Computed values

Ti-Rh-Cu compound Ti6RhCu (I4/mmm), (100) surface plane, film thickness 4.3 Å / HISS (remark: doubtful: it includes the strain energy of another functional's geometry) / surface energy σ: 1.95 J m-2
zirconium chromium silicide Zr2Cr3Si (P63/mmc), substitutional manganese on the chromium site, on 1 of 18 sublattice sites / DFT (LDA) / density of electronic states g(E) within roughly 0.4 eV on either side of the Fermi level: 0.883 states/eV per atom
Hg2Zn4SeTe5 (P3m1), substitutional antimony on the zinc site (site 1 of 4), on 1 of 12 sublattice sites / DFT-HSE06 (remark: doubtful) / calculated width of the largest electronic gap close to EF: 0.604 eV
Rb2PdH4 (I4/mmm), (100) surface, 9.0 Å film / SOGGA / E_vac − E_CBM: 1.97 eV